Calculated properties

We ran ωB97M-V//ωB97X-D3(BJ) on gaseous Mn(CF3)(CO)5 (name: pentacarbonyl(trifluoromethyl)manganese) and found that its Mn 3d share of the orbital emptied by vertical ionization is 77 %, its O 2p share of the orbital emptied by vertical ionization is 12 %, its C 2p share of the orbital emptied by vertical ionization is 8 % and its root-mean-square radius of the orbital emptied by vertical ionization is 1.4 Å.